Computed values

DFT (PBEsol) run on SrCaZnN2 (I4mm) finished: minimum optical phonon frequency ω_min at the Γ point (imaginary modes negative) = 120.9 cm⁻¹
DFT (PBEsol) run on aluminium diboride (P6/mmm), [11-20] axis strained by +2.4%, remaining dimensions unchanged finished: minimum optical phonon frequency ω_min at the Γ point (imaginary modes negative) = 270.6 cm⁻¹
HSE12s run on GaAl3N3As (P3m1) finished: minimum optical phonon frequency ω_min at the Γ point (imaginary modes negative) = 68.68 cm⁻¹
DFT (PBEsol) run on beta-MoB (Cmcm), +1.6% biaxial strain in the (001) plane, other dimensions held finished: minimum optical phonon frequency ω_min at the Γ point (imaginary modes negative) = 181.9 cm⁻¹
PET-OMAD-S+D3(BJ) (machine-learned potential) run on silicon monotelluride (Cmc2_1), biaxial ε_∥ = -1%, (010) plane (remark: doubtful: it relaxed to a cell whose proportions differ from the given one's by over 8%) finished: minimum optical phonon frequency ω_min at the Γ point (imaginary modes negative) = 64.05 cm⁻¹
rVV10 run on Pt3SeS5 (R3) finished: minimum optical phonon frequency ω_min at the Γ point (imaginary modes negative) = 108.5 cm⁻¹
r2SCAN meta-GGA run on EuAgSeF (P4/nmm), [110] axis strained by +3%, remaining dimensions unchanged finished: minimum optical phonon frequency ω_min at the Γ point (imaginary modes negative) = 36.56 cm⁻¹
Stillinger-Weber (force field) run on Zn5S2SeTe2 (Cm), +1% biaxial strain in the (001) plane finished: minimum optical phonon frequency ω_min at the Γ point (imaginary modes negative) = 76.25 cm⁻¹